Calculated properties

* MgZn2Cl6 (C2/m): rVV10 (remark: doubtful) hole effective mass mh* harmonically averaged over directions 1.505 m_e
* TiRuAl2 (F-43m), at 12 GPa: PET-OMat-S (machine-learned potential) (remark: without LO-TO splitting) highest Γ-point phonon frequency 399 cm-1